With DFT-PBEsol, we obtain for Zr2S (P-3m1) (remark: without LO-TO splitting) a top optical phonon of 376 cm-1.